First-principles data

Crystal; Case; Method; Remark; Result
the reaction CHNH2* → CHNH* + H* on Hf/N-terminated HfN(100); -; harmonic transition-state theory on rev-vdW-DF2; this method missed its lab check on barriers; "log10(k1/s⁻¹), forward step, T = 200 °C 9.1; log10(k1/s⁻¹), forward step, T = 300 °C 9.8; log10(k1/s⁻¹), forward step, T = 400 °C 10.4"
Y-O bond-breaking step in the wet etch of Y(OH)2(H2O)-OSi(OH)3 (cluster model of Y silicate) by aqueous H2O2 (O-O bond retained); plus 3 explicit H2O, etchant conc. 1 M, route beginning with attachment of the incoming group to the metal; PBE0-D3(BJ)/SMD//B3LYP-D4; "this method missed its lab check; the change with temperature is unreliable; the metal has fewer neighbors than in many solids, so may react far more easily than its film; the metal may hold too few waters; ωB97M-V's barriers on metals are below measured ones; forms with a further bridge, which can be much lower, were left out"; log10 of the reaction rate per bond in 1/s from the Eyring equation at 80 °C with 1 M etchant 5.7
3R-MoS2; Cr at an interstitial site; r²SCAN+rVV10 with HSE06 band edges; "a lower state may be missing; less sure for a partly filled d or f shell"; "(0/+) level relative to the valence band maximum 1.41 eV; donor ionization energy (0/+) 0.02 eV"
zinc-blende Si0.5Ge0.5; Se substituting for Si, alloy with ordered site occupancies, energetically preferred defect structure taken separately for each charge; DFT (r2SCAN); not checked against measurements; "relaxation volume for q = +1, EF at the VBM 9.8 Å3; defect relaxation volume in charge state +1 at EF = E_CBM 7.0 Å3; rate of change of the formation energy with equibiaxial tensile strain in (001), charge +1, Fermi level at the top of the valence band -67 meV/%; strain coefficient of the formation energy for uniaxial stress along [110], tension positive, charge state q = +1, EF = VBM -32 meV/%"
the reaction CH3C(O)CC(CH)O* → CH2C(O)CC(CH)O* + H* on Ir(211); -; rev-vdW-DF2; this method missed its lab check; forward activation barrier from the adsorbed reactant 0.71 eV
zinc-blende GaAs; Cu substituting for Ga, lowest formation energy configuration for each q; hybrid DFT (HSE06); -; "minimum principal component of the elastic dipole tensor for q = 0 (positive = expansive) -4.2 eV; P2 (q = 0), elastic dipole tensor eigenvalue with P1 ≤ P2 ≤ P3 (positive for expansion) -4.2 eV; highest principal component of the elastic dipole tensor, P_max (charge state 0, positive for expansion of the host) 2.4 eV"
N_O defect in amorphous InGaZnO4 with a low mass density of 4.75 g cm⁻³; 3-fold O site, pre-defect distances 1.83/1.85 Å to Ga and 1.90 Å to Zn; DD-PBE0; "a learned potential made the glass; not checked against measurements, and a related check on crystals missed; one site in one model; includes a lasting rearrangement of the glass"; "(-/+) level's depth below the conduction band minimum 1.50 eV; (-/+) level relative to the valence band maximum 2.64 eV"
substitutional N on the O site in amorphous In-Zn-O (In:Zn = 2:1); O site, first coordination shell in the undefected structure: 3 In at 2.05, 2.11, 2.13 Å; HSE06 (relaxed in HSE06); "a learned potential made the glass; not checked against measurements, and a related check on crystals missed; the RPA puts such levels lower in energy; one site in one model"; (-/+) level's depth below the conduction band minimum 0.55 eV
SiI2OC(CH3)(CHC(CH3)(O)) adsorbed on Ru/Si-terminated CsCl-type RuSi(110); -; r²SCAN+rVV10//rev-vdW-DF2; the same calculation in rev-vdW-DF2 missed its lab check; E_form relative to CH4, H2O, SiH4, HI and H2 gases 1.41 eV
low quartz (SiO2); Bi substituting for Si; DFT (r2SCAN); -; "Bader charge of the Bi atom in charge state +1 2.58 e; Bader charge of the Bi atom in charge state -1 2.02 e; Bader charge of the Bi atom in charge state -3 1.62 e"
gas-phase reaction Al(CH3CH(CH2)CH3)2(CH3) → Al(CH3CH(CH2)CH3)(CH3)2 + CH3CHCH2; -; CCSD(T)//PBE0-D3(BJ); the same calculation in ωB97M-V missed its lab check on main-group barriers; activation enthalpy ΔH‡ at 298 K, one step 152.3 kJ mol⁻¹
perovskite SrTiO3 with 2 In for Ti and 1 O vacancy in 8 formula units; lowest arrangement found, stress-free, space group P1, pseudocubic axes a ≤ b ≤ c; DFT (LDA); the same calculation in PBEsol on the r2SCAN+rVV10 structure missed its lab check; "electronic dielectric constant along a 5.47; high-frequency relative permittivity ε∞ in the b direction 5.28; optical-frequency dielectric constant for E ∥ c 5.37"
HF adsorbed on bare Cu(110); coverage 0.93 per nm², intact; r²SCAN+rVV10; -; "surface deformation energy 0.01 eV; E_def(adsorbate) 0.02 eV; ΔE_int of the deformed adsorbate and slab -0.39 eV; nonlocal dispersion component of E_ads -0.09 eV; ΔZPE of adsorption 0.03 eV; largest harmonic wavenumber of the adsorbed species 3484 cm^-1"
hydroxylated (-111)-oriented monoclinic HfO2 surface with 2.3 × 10¹⁴ terminal and 2.3 × 10¹⁴ bridging OH per cm²; band of the O-H stretch of hydrogen-bonded OH bonded to two Hf (one mode per cell) at the reacting site after the step O-H* + SiMe3(NMe2) → O-SiMe3* + HNMe2, cell covering 1.3 square nanometres; rev-vdW-DF2; "not checked against measurements; the product may have lower forms"; per-cell infrared absorption intensity for light polarized normal to the surface 23 km/mol
gas-phase reaction H2O + SiCl(OSiH3)3 → HCl + Si(OH)(OSiH3)3; "second reactant: a molecular model of a chloride; surface modeled: silica"; PBE0-D3(BJ)//ωB97X-D3(BJ); not checked against measurements; ΔH of reaction at 298 K -8.3 kJ mol⁻¹
zinc-blende SiC; Ge substituting for C, q = +2, S = 2/2, without phonon–carrier scattering, n_def = 1×10²⁰ cm⁻³; HSE06 (partly with r²SCAN force constants) + T-matrix and Boltzmann transport; "the same calculation in r2SCAN missed its lab check on dopants that give free carriers; the defect's scattering is probably a little low; leaves out scattering by the defect's spin or reorientation; may not be converged in the phonon mesh; rough, as its electronic state depends on the k-points"; "loss of lattice thermal conductivity (LTC) at 300 K 65 %; excess thermal resistivity at 300 K 3.4 m K/kW"
one Ti atom on free-standing monolayer h-BN with an isolated B vacancy, rim-substituted by 3 O atoms; at the saddle point for penetration through the sheet; r²SCAN+rVV10; -; "atom–sheet distance, measured from the sheet's mid-plane 1.47 angstrom; Ti Bader charge 0.86 e; Hirshfeld atomic spin moment, Ti 2.56 μB; total magnetic moment 2 μB; shortest Ti-O distance 1.93 angstrom; energy required to deform the sheet 4.59 eV"
polycrystalline fcc Ag interconnect line with no liner; trench twice as deep as wide, 295 K, diffuse (p = 0) walls, grain length equal to conductor width; PBEsol + a Boltzmann-Landauer line model; "not checked against measurements; some of the line model's inputs missed their lab checks; the grain boundaries' resistance may not be converged; the grain boundaries' resistance may depend on the cell"; "line resistance per unit length at 8 nm trench width 903 Ω/μm; line resistance per unit length at 10 nm trench width 479 Ω/μm; line resistance per unit length at 15 nm trench width 154 Ω/μm; line resistance per unit length at 20 nm trench width 69.9 Ω/μm; line resistance per unit length at 50 nm trench width 6.32 Ω/μm"
clean tungsten (110) surface; "tetrakis(dimethylamido)zirconium adsorbed on a full inhibitor layer of bis(dimethylamino)dimethylsilane (bound by SiMe2(NMe2)2 → SiC4H12N* + C2H6N*; 1.3 per nm²), cell footprint 1.48 nm²"; rev-vdW-DF2//r²SCAN+rVV10; not checked against measurements; E_ads of the molecule (negative = bound) -0.67 eV
the gas-phase reaction Fe(acac)3 + NH3 → Fe(NH2)(acac)2 + Hacac; acac: acetylacetonato; transition-state theory on PBE0-D3(BJ); "not checked against measurements; the saddle lies below the separated products; a ground state's spin is unsure; a lower saddle may have been missed; the barrier from the reactants' complex may be much higher"; "log10 of the pseudo-first-order rate coefficient (s⁻¹) at 200 °C under 100 Pa of the co-reactant -5.1; log10 of the pseudo-first-order rate coefficient (s⁻¹) at 300 °C under 100 Pa of the co-reactant -3.8; log10 of the pseudo-first-order rate coefficient (s⁻¹) at 400 °C under 100 Pa of the co-reactant -2.9"
SiCl3(O2CH)⁺ → Cl⁺ + SiCl2(O2CH) in the gas phase; -; ωB97M-V//ωB97X-D3(BJ); not checked against measurements; fragmentation energy at 0 K 7.24 eV
gas-phase reaction SiHMe3 + NH3 → SiHMe2(NH2) + CH4; -; PBE0-D3(BJ); -; "enthalpy change of the reaction at 298 K -51.3 kJ mol⁻¹; reaction entropy at a temperature of 298 K and a pressure of 1 bar 1 J/(mol K)"
Si(100)-(2×1) passivated with one H per dimer atom (two per dimer); etch step Cl2(g) → Cl (on a further Si) + Cl (on the site's own Si and its neighbour Si), with the surface's Si-Si (the named bond) parted (the first reaction of Cl2 near the Si-Si dimer bond of (*Si)2(*SiH)SiCl), simulation cell with a 1.18 nm² cross-section parallel to the surface; r²SCAN+rVV10; not checked against measurements; "pre-reaction adsorption energy, negative for a bound state -0.26 eV; reaction energy ΔEr from the isolated reactants to the product -1.66 eV"
N on O's site in amorphous In-Ga-Zn oxide (In:Ga:Zn = 3:1:1); at an O site originally bonded to Zn at 1.91 Å, In at 2.02 Å, In at 2.03 Å, Fermi level at the conduction band minimum, against ½N2 and ½O2; DD-PBE0; "a learned potential made the glass; not checked against measurements, and a related check on crystals missed; one site in one model"; "formation energy of the defect in the +1 charge state 5.45 eV; formation energy of the defect in the -1 charge state 3.82 eV"